trigonal In5AlN3P3 (space group P3m1, No. 156) (sheared by +5.4% between the [0001] and [1-100] axes) was studied in LDA, where its DOS within ~0.4 eV of EF equals 0.067 states/eV per atom, its E_strained − E_unstrained equals 5.271 meV per atom and its stress in shear equals 1.656 GPa. TaSnSe2 (space group P-6m2) was studied in r2SCAN+SOC, where its DOS within ~0.4 eV of EF equals 0.401 states/eV per atom.